Calculated properties

We ran ωB97X-D3(BJ) on gaseous HNEt2⁺ (doublet, cation of: diethylamine) and found that its Hirshfeld spin population on the NH group is 0.70.